gaseous Te(NMe2)2; PBE0-D3(BJ); Te-N distance (centre to ligand): 2.005 Å; intrinsic atomic orbital charge on the central Te: 0.60 e; Bader charge on the central Te: 0.92 e